Calculations on a neutral Ca interstitial in Ca2Pt4Ga3Al (P-4m2) (30-atom cell, from the pure elements) with rev-vdW-DF2 (remark: doubtful: it includes the strain energy of another functional's geometry) yield a formation energy E_f of 3.00 eV.
With mBEEF, we obtain for the neutral B self-interstitial (Bᵢ) in VB₃ (R3̄m) (supercell size: 32 atoms) a density of electronic states g(E) within roughly 0.4 eV on either side of the Fermi level of 0.216 states/eV per atom.
Calculations on a (10-11) film of Zn₄Al (~10 Å thick ({733} of the parent cubic lattice)) with BEEF-vdW yield a vacuum work function of 4.34 eV.
With HSE06, we obtain for a substitutional As impurity at the Mo site (AsMo) (site 1 of 2) in MoN (P31c) (1 out of 24) (remark: doubtful: the cells may differ in a second way, such as a distortion that only some of them made, so their differences needn't come from the stated change) a substitutional energy of 5.09 eV.
With MACE-MPA-0 (machine-learned potential), we obtain for TiNb₃C₂P₂ (P3m1) a formation energy per atom of -0.87 eV/atom.
With HSE06, we obtain for a substitutional W impurity at the Nb site (WNb) in NbGaF₆ (P312) (1 out of 6) (remark: doubtful: it includes the strain energy of another functional's geometry) a substitutional energy of 4.29 eV.
With r2SCAN+SOC, we obtain for LaAuGa₂Al₄ (P4/mmm) a formation energy per atom of -0.56 eV/atom.
Calculations on Hf₂ZrNiPd₃As₄ (Cm) with HSE06 yield a ΔE_mix vs. I4̄2m Hf₂ZrNi₄As₄ and I4̄2m Hf₂ZrPd₄As₄ of 2.877 meV atom⁻¹.
Calculations on the (100) surface of NaO2Cl (C2/c) (14.5 Å film) with HSE06 yield a surface energy of 0.15 J m-2.
With PBEsol, we obtain for B-Ta₂O₅ (C2/c) a formation energy per atom of -2.86 eV/atom. In the lab, Ta2O5 (phase not stated) shows a formation enthalpy of -2090 kJ/mol (298 K).
Calculations on a V₃Cr₅(110) slab (P4/mmm) (film thickness 8.1 Å) with r²SCAN yield a density of electronic states g(E) within roughly 0.2 eV on either side of the Fermi level of 0.863 states/eV per atom.
With r²SCAN, we obtain for MgNiO₃ (R3̄) a formation energy per atom of -1.77 eV/atom.
With PBEsol, we obtain for a substitutional Au impurity at the Ga site (AuGa) in Ga₂Se₂Te (I4₁md) (1 out of 16) a calculated largest E_g near the Fermi energy of 1.292 eV and a calculated gap between the highest occupied and lowest unoccupied levels of 0.076 eV.
Calculations on a neutral Br vacancy (VBr) (3-fold site) in Rb₂PoBr₆ (I4/m) (supercell size: 36 atoms) with CAM-B3LYP yield a calculated gap between the highest occupied and lowest unoccupied levels of 4.381 eV, a total spin moment m_s of the cell of 1 Bohr magnetons and a largest atomic spin magnetic moment of 0.372 Bohr magnetons.
Calculations on a substitutional As impurity at the S site (As_S) in a sheet of Cu₂VS₄ (1 out of 16) with vdW-DF-cx yield a density of electronic states g(E) within roughly 0.4 eV on either side of the Fermi level of 0.373 states/eV per atom.
Calculations on a substitutional Ge impurity at the As site (GeAs) (site 3 of 3) in Al₆As₅Sb (P4̄m2) (1 out of 20) with PBEsol yield a substitutional energy of 1.74 eV.
Calculations on Sr₂OI₂ (Ibam) with HSE06 yield a calculated largest E_g near the Fermi energy of 4.431 eV and a calculated gap between the highest occupied and lowest unoccupied levels of 4.431 eV.
Calculations on Ca2VMnO7 (Cm) with HSE06 yield a length of lattice vector a of 7.183 angstrom, a b-axis lattice constant of 9.307 angstrom and a c lattice constant of 4.909 angstrom.
With PBEsol, we obtain for Hf₃Nb₃CoSb₂ (P6̄2m) a Debye temperature from elastic constants of 322.7 K.
With PBEsol, we obtain for MgScSe2 (R3m) a density of electronic states g(E) within roughly 0.4 eV on either side of the Fermi level of 0.505 states/eV per atom.
Calculations on CuBO₂ (I4̄2d) with DD-RSH-CAM yield a calculated largest E_g near the Fermi energy of 5.118 eV and a calculated gap between the highest occupied and lowest unoccupied levels of 5.118 eV.
With PBEsol, we obtain for a neutral Pt vacancy (site 3 of 3) in Ca2Pt4CuGe3 (P-4m2) (30-atom cell) a density of electronic states g(E) within roughly 0.4 eV on either side of the Fermi level of 0.476 states/eV per atom.
With PBEsol, we obtain for a (010) film of BeZnS₂ (~7 Å thick ({110} of the parent cubic lattice)) an ionisation energy of 6.30 eV.
Calculations on a neutral Te vacancy (VTe) (site 8 of 8) in BiSb₅SeTe₈ (P1) (supercell size: 30 atoms) with HSE06+D3 yield a calculated largest E_g near the Fermi energy of 0.405 eV and a calculated gap between the highest occupied and lowest unoccupied levels of 0.405 eV.